LDA+U gives cubic SrTiO3 (Pm-3m) a bulk modulus B0 of 200 GPa. Experimentally, it has a bulk modulus of 174 GPa (cubic perovskite, adiabatic).
r²SCAN gives Ba4ICl7 (Pm) a bulk modulus B0 of 33 GPa.
r²SCAN predicts that Si3As4 (P-43m) has a bulk modulus B0 of 66 GPa.
PET-MAD-S 1.6 (machine-learned potential) gives Ta3GeSi5 (C2) a bulk modulus B0 of 163 GPa.
PET-MAD-S 1.6 (machine-learned potential) gives cubic tungsten carbide a bulk modulus B0 of 337 GPa. Experimentally, WC (WC-type (Bh), P-6m2) has a bulk modulus of 384 GPa (given as compressive modulus).
PBEsol predicts that Li2TaNbO6 (R3) has a bulk modulus B0 of 121 GPa.
PBE predicts that zinc blende aluminium phosphide (F-43m) has a bulk modulus B0 of 81 GPa. As measured, AlP (F-43m) has a bulk modulus of 95 GPa.
SevenNet-l3i5 (machine-learned potential) predicts that LaZn3Pt2 (P6/mmm) has a bulk modulus B0 of 119 GPa.
rVV10 predicts that Ru2Cl3Br3 (Amm2) has a bulk modulus B0 of 22 GPa.
PET-OMAD-S (machine-learned potential) gives PdAuCuSn2 (P3m1) a bulk modulus B0 of 104 GPa.
PET-OMat-S (machine-learned potential) gives YSc3Al2N6 (P3m1) a bulk modulus B0 of 199 GPa.
PBEsol gives Cu3Au-type PdAu3 a bulk modulus B0 of 183 GPa.
PET-MAD-S 1.6 (machine-learned potential) predicts that Y3SeS2 (Immm) has a bulk modulus B0 of 86 GPa.
PBEsol predicts that BaPd2PAs (P4/mmm) has a bulk modulus B0 of 67 GPa.
PET-OMat-S+D3(BJ) (machine-learned potential) gives K4SnI6 (Pbam) a bulk modulus B0 of 13 GPa.
PBEsol predicts that lithia (Fm-3m) has a bulk modulus B0 of 85 GPa. Experimentally, it has a bulk modulus of 90 GPa (anti-fluorite).
GFN1-xTB (tight binding) predicts that Mo3WSe12 (P4) has a bulk modulus B0 of 39 GPa.
GFN1-xTB (tight binding) predicts that GeSi3 (P3m1) has a bulk modulus B0 of 81 GPa.
PET-MAD-S 1.6 (machine-learned potential) gives Zr2CSe (R-3m) a bulk modulus B0 of 144 GPa.
PBEsol predicts that TaWMo2P4 (Amm2) has a bulk modulus B0 of 236 GPa.
SevenNet-l3i5 (machine-learned potential) predicts that Ag2PdSn (P2_1/m) has a bulk modulus B0 of 89 GPa.
SevenNet-0 (machine-learned potential) gives Al4Ni3Ag (R-3m) a bulk modulus B0 of 132 GPa.
PET-OMAD-S (machine-learned potential) predicts that Pd4Si3Ge (Pm) has a bulk modulus B0 of 153 GPa.
MACE-MPA-0 (machine-learned potential) predicts that MgZnSi2O6 (Cm) has a bulk modulus B0 of 152 GPa.